First-principles data

gaseous W(CO)5(thf), name: pentacarbonyl(tetrahydrofuran)tungsten / G0W0@ωB97X-D3(BJ)//ωB97X-D3(BJ) (remark: not checked against measurements) / E_B of occupied level 7 (numbered from the HOMO, degenerate levels grouped): 13.5 eV / E_B of occupied level 8 (numbered from the HOMO, degenerate levels grouped): 13.5 eV / E_B of occupied level 9 (numbered from the HOMO, degenerate levels grouped): 14.3 eV / E_B of occupied level 10 (numbered from the HOMO, degenerate levels grouped): 15.2 eV / E_B of occupied level 11 (numbered from the HOMO, degenerate levels grouped): 15.2 eV / E_B of occupied level 12 (numbered from the HOMO, degenerate levels grouped): 15.2 eV
a shorted capacitor of wurtzite Ga0.67Sc0.33N (0001) between W-ended WN(0001) electrodes, 8 cation planes thick, ordered alloy with zigzag chains of the rarer cation, NiAs-type WN strained to fit the film, single domain / r2SCAN+rVV10 (remark: not checked against measurements; an interface reacted) / E_z in the film (+z along the out-of-plane polarization): 0.2 MV/cm
clean Ag(111), ordered monolayer of the carboxylic acid C12H22O2 (R-COOH → RCOO* + ½ H2, R = undec-10-enyl), coverage 3.97 molecules nm⁻², 2 per surface cell / optB88-vdW on rev-vdW-DF2 geometries (remark: this kind of calculation missed its lab check; such changes were mostly too negative; noisy by about 0.05 eV) / WF shift vs. uncoated substrate: 0.19 eV
adsorbate-free β-Ga2O3(010) surface, band of the rock of CH3 bonded to Si (mixed with the antisymmetric Si-C stretch of CH3 bonded to Si; the 3rd highest in wavenumber of 3 such; 2 modes per cell) at the reacting site after the step SiMe3(NMe2) → SiMe3* + NMe2*, 1.4 nm² surface cell / rev-vdW-DF2 (remark: such values missed their lab check in r2SCAN+rVV10; the product may have lower forms) / harmonic vibrational frequency (intensity-weighted average): 669 cm-1
amorphous phase of InGaZnO4 (270 K/ps quench), O atom (neighbours Ga at 1.81 Å (which has 4 O), Zn at 1.95 Å (5 O), In at 2.14 Å (5 O)), defect-free, melt-quenched sample 6, broadened by 1 eV, energy scale aligned to the experimental peak of ZnO / r2SCAN with half a core hole (remark: such values missed their lab check; a learned potential made the glass) / O K-edge onset energy (σ = 0.25 Mb): 531.71 eV / O K-edge XAS intensity-weighted average energy (IWAE, 528–548 eV): 538.99 eV / E_peak (O K-edge XAS, peak 1 of 2): 535.0 eV / position of the 2nd of 2 oxygen K-edge absorption peaks: 539.9 eV
In-Zn-O in the amorphous phase (In:Zn at. ratio 2:1), O atom (neighbours Zn at 1.99 Å (which has 4 O), In at 2.10 Å (5 O), In at 2.15 Å (5 O)), defect-free, melt-quenched sample 1, broadened by 1 eV, energy scale aligned to the experimental peak of ZnO / r2SCAN with a full core hole (remark: not checked against measurements; a learned potential made the glass) / absolute height of the 1st of 4 peaks in the oxygen K-edge absorption spectrum: 0.87 Mb / O K-edge absorption cross section at the 2nd of 4 peaks: 0.76 Mb / O K-edge XAS peak height (absolute cross section, 3rd of 4 peaks): 0.58 Mb / O K-edge XAS peak cross-section (peak 4 of 4): 0.40 Mb
cleavage of the Zr-O bond in Zr(OSiH3)2(OH)-OSiH3 (a model cluster for Zr silicate) by aqueous H3PO4, pathway with the entering group first bound to the metal, at 1 M etchant with 3 more explicit waters / ωB97M-V/SMD//B3LYP-D4 (remark: this method missed its lab check; includes the metal's uptake of water; the metal may hold too few waters; forms with a further bridge, which can be much lower, were left out) / electronic energy change from the isolated reactants to the product complex: -129.6 kJ/mol
bare TiC(100) surface, ordered monolayer of the amine C8H19N (R-NH2 → RNH2*, R = octyl), coverage 5.36 molecules nm⁻², 1 per surface cell / BEEF-vdW on rev-vdW-DF2 geometries (remark: not checked against measurements) / average reaction energy per adsorbate (uncoated surface and gas as reference, negative = favourable): -0.94 eV / φ (uncoated substrate): 4.64 eV
α-quartz SiO2 [P3221, no. 154], pair made of O-site F and H at an interstitial site, total spin moment of 1 μB in the +1 charge state and 0 μB in the 0 charge state / r2SCAN meta-GGA (remark: one charge is never the lowest (negative U); such energies were too low in their lab check) / vertical emission energy for radiative capture of an electron by the defect in charge state +1: 2.38 eV / vertical hole photoionization energy of the defect in charge state +1: 4.23 eV
Ru(0001), with a full layer of H in fcc hollows, C atom (in a molecule with no bond to the surface; bonded to 2 H, C and Ga; one of 3 alike) of intact adsorbed GaEt3, coverage 0.99 per nm² / PBEsol ΔSCF on r2SCAN+rVV10 geometries (remark: not checked against measurements) / core-level C 1s binding-energy shift (relative to C bonded to 2 H, C and Ga in gaseous GaEt3, after adding the adsorbate-free surface's work function): -1.41 eV
SiMe3(NHSiMe3) adsorbed on bare bixbyite Y2O3(111), associative (non-dissociative) adsorption at 0.52 nm⁻² / r2SCAN+rVV10 (remark: not checked against measurements) / adsorbate binding energy E_b (more negative = stronger binding): -1.58 eV
hydrogen-terminated silicon (110) with one Si-H bond per top-layer atom, etch step (*Si)(*SiH)2Si• + XeF2(g) → (*Si)(*SiH)2SiF + XeF(g) (the dangling bond taking F from XeF2), cell area 1.25 nm² / transition-state theory on HSE06-D3(BJ)//r2SCAN+rVV10 (remark: this method missed its lab check on barriers; a barrierless path may exist; semilocal DFT tends to lower or remove radicals' barriers) / log10 of the forward rate per vacant site (s⁻¹) from the gas at a reactant partial pressure of 1 Torr and 250 °C: 4.5 / log10 of the forward rate per vacant site (s⁻¹) from the gas at a reactant partial pressure of 1 Torr and 600 °C: 4.0 / log₁₀[k(25 °C)/s⁻¹] for reaction from the adsorbed complex: 11.1 / log₁₀[k(250 °C)/s⁻¹] for reaction from the adsorbed complex: 11.8 / log₁₀[k(600 °C)/s⁻¹] for reaction from the adsorbed complex: 12.2